Computed values

Compound & Space group & Case & Method & Computed lowest direct bandgap [eV] & lab value \\
\hline
cubic BaTiO3 & Pm-3m & +3% uniaxial strain along [001] & GW (G0W0@PBEsol) & 3.222 & unstrained BaTiO3 (Pm-3m): band gap 3.41 eV (thermal gap from high-temperature equilibrium conductivity (above 600 C), conductivity minimum vs PO2) \\